r2SCAN+rVV10 gives the band of the umbrella of CH3 bonded to N (mixed with the antisymmetric deformation of CH3 bonded to N; 6 modes per cell) at the reacting site after the step HfCp(NMe2)3 → Hf(C5H5)(NMe2)2* + NMe2* on p(2×2) asymmetric-dimer phase of bare Si(100) (lateral cell size 1.2 nm²) (remark: the product may have lower forms) a mean harmonic wavenumber weighted by IR intensity of 1415 cm-1 and a harmonic wavenumber after deuteration (H → D) of 1056 cm-1.
r2SCAN+rVV10 gives the band of the torsion of OH bonded to Si (one mode per cell) at the reacting site after the step Mg-O-H* + Hf(NMe2)4 → Mg-O-Hf(NMe2)3* + HNMe2 (earlier: MgCp2 binds at O-H and loses Cp as CpH, then H2O replaces the grafted group's Cp with OH, releasing CpH) on α-cristobalite SiO2(101) with a single-silanol density of 4.9 nm⁻² (lateral cell size 1.6 nm²) (remark: such values missed their lab check in r2SCAN+rVV10; the product may have lower forms) a vibrational frequency in the harmonic approximation of 961 cm-1.
r2SCAN predicts that the O_P–Sn_In center in zinc-blende indium monophosphide [No. 216] (charge 0, C3v symmetry, local vibrational mode: the 2nd highest of 2, in a phonon gap) (remark: its lab check passed, but had no case like this) has a vibrational frequency in the harmonic approximation of 190 cm-1 and a harmonic vibrational frequency (64-site supercell, single k-point) of 186 cm-1.
PBEsol predicts that the band of the bend of CH bonded to two C and Ru (the 2nd highest in wavenumber of 6 such; one mode per cell) at the reacting site after the step RuCp2 → Ru(C5H5)* + C5H5* on bare Mo(110) (1.1 nm² cell) (remark: such values missed their lab check in r2SCAN+rVV10; the product may have lower forms) has a vibrational frequency in the harmonic approximation of 1225 cm-1.
rev-vdW-DF2 gives the band of the antisymmetric Hf-O stretch of O bonded to four Hf (mixed with the antisymmetric Hf-O stretch of O bonded to three Hf; one mode per cell) at the reacting site after the step HfCl4 → HfCl3* + Cl* on HfO2(-111) (monoclinic, clean surface) (lateral cell size 1.3 nm²) (remark: such values missed their lab check in r2SCAN+rVV10; the product may have lower forms; less sure, as it couples to atoms that were held) a vibrational frequency in the harmonic approximation of 447 cm-1.
r2SCAN+rVV10 predicts that the band of the N-H stretch of hydrogen-bonded NH2 bonded to Hf and Si (one mode per cell) at the reacting site after the step N-H* + HfI4 → N-HfI3* + HI on β-Si3N4(0001) with 6.0 NH2/nm² and 6.0 NH/nm² (lateral cell size 1.5 nm²) (remark: such values missed their lab check in r2SCAN+rVV10; the product may have lower forms) has a vibrational frequency in the harmonic approximation of 3204 cm-1 and a harmonic wavenumber after deuteration (H → D) of 2327 cm-1.
r2SCAN+rVV10 gives the band of the Si-C stretch of CH3 bonded to Si (one mode per cell) at the reacting site after the step SiHMe3 → SiMe3* + H* on bare ruthenium (0001) substrate (lateral cell size 1.0 nm²) (remark: such values missed their lab check in r2SCAN+rVV10; the product may have lower forms) a vibrational frequency in the harmonic approximation of 666 cm-1.
r2SCAN+rVV10 predicts that the band of the bend of CH bonded to two C (mixed with the bend of CH bonded to two C and Hf; the 7th highest in wavenumber of 7 such; one mode per cell) at the reacting site after the step O-H* + Hf(MeCp)2Me(OMe) → O-Hf(MeCp)2(OMe)* + CH4 on α-Al2O3(0001) (hydroxylated, bridging OH: 15.3 nm⁻²) (lateral cell size 1.4 nm²) (remark: such values missed their lab check in r2SCAN+rVV10; the product may have lower forms) has a vibrational frequency in the harmonic approximation of 753 cm-1.
PBEsol at r2SCAN's lattice gives the Se_As–H_i center in zinc-blende gallium monoarsenide (charge 0, C3v symmetry, local vibrational mode: the 2nd highest of 2, a bend or wag of H across its bond to Ga, 2-fold degenerate) a harmonic vibrational frequency (64-site supercell, single k-point) of 670 cm-1.
r2SCAN+rVV10 predicts that the band of the skeletal bend at N bonded to two C and two Rh (mixed with the symmetric Rh-N stretch of N bonded to two C and two Rh; rock of CH3 bonded to N; the higher in wavenumber of 2 such; one mode per cell) at the reacting site before the step NMe2* + H* → HNMe2 (earlier: HNMe2 dissociates at a bond to H) on bare rhodium (111) substrate (lateral cell size 1.0 nm²) (remark: such values missed their lab check in r2SCAN+rVV10) has a vibrational frequency in the harmonic approximation of 518 cm-1 and a harmonic wavenumber after deuteration (H → D) of 443 cm-1.
RPBE at r2SCAN's lattice gives the As_Si–N_i center in 4H-carborundum [No. 186] (4H polytype, charge +1, C1 symmetry, local vibrational mode: the highest of 4, mainly a stretch of C-N) a vibrational frequency in the harmonic approximation of 1377 cm-1.
r2SCAN+rVV10 gives the band of the antisymmetric C-H stretch of CH3 bonded to N (mixed with the antisymmetric C-H stretch of CH3 bonded to C; the higher in wavenumber of 2 such; one mode per cell) at the reacting site after the step Si-H* + Hf(NEtMe)4 → Si-Hf(NEtMe)3* + HNEtMe on H-terminated Si0.5Ge0.5(100)-(2×1) (one H per dimer atom) (lateral cell size 1.2 nm²) (remark: one random arrangement of the alloy; the product may have lower forms) a vibrational frequency in the harmonic approximation of 3087 cm-1, an anharmonic wavenumber estimated from a Morse potential of 2959 cm-1 and a harmonic wavenumber after deuteration (H → D) of 2284 cm-1.
PBEsol at r2SCAN's lattice predicts that the H_i–H_i center in ordered Hf0.5Zr0.5O2 [No. 7] (polar orthorhombic phase, Hf and Zr in alternate (001) planes, charge -2, C1 symmetry, local vibrational mode: the highest of 6) has a harmonic vibrational frequency (96-site supercell, single k-point) of 1628 cm-1.
r2SCAN predicts that the O_As–V_Al center in zinc-blende aluminium arsenide [No. 216] (charge 0, C3v symmetry, local vibrational mode: the 5th highest of 5, 2-fold degenerate, in a phonon gap) (remark: its lab check passed, but had no case like this; the ground state's spin is unsure) has a vibrational frequency in the harmonic approximation of 243 cm-1 and a harmonic LVM frequency with the defect's ¹⁶O replaced by ¹⁸O of 242 cm-1.
r2SCAN+rVV10 predicts that the band of the Hf-O stretch of OH bonded to Hf and two La (mixed with the skeletal bend at La bonded to eight O; one mode per cell) at the reacting site after the step O-HfCl3* + H2O → O-HfCl2(OH)* + HCl (earlier: HfCl4 binds at O-H and loses Cl as HCl) on hydroxylated hexagonal La2O3(0001) at a coverage of 10.0 OH per nm² (lateral cell size 1.2 nm²) (remark: such values missed their lab check in r2SCAN+rVV10; one of several forms of this termination; the product may have lower forms; less sure, as it couples to atoms that were held) has a vibrational frequency in the harmonic approximation of 472 cm-1.
r2SCAN+rVV10 predicts that the band of the O-H stretch of OH bonded to Ga (one mode per cell) at the reacting site after the step O-Si(SiCl3)Cl2* + H2O → O-Si(SiCl3)Cl(OH)* + HCl (earlier: Si2Cl6 binds at O-H and loses Cl as HCl; SiCl3 = trichlorosilyl) on a-InGaZnO4 surface at a coverage of 6.9 OH/nm² (lateral cell size 1.2 nm²) (remark: such values missed their lab check in r2SCAN+rVV10; one small patch, and a learned potential made the glass; the product may have lower forms) has a vibrational frequency in the harmonic approximation of 3784 cm-1, an anharmonic wavenumber estimated from a Morse potential of 3598 cm-1 and a harmonic wavenumber after deuteration (H → D) of 2755 cm-1.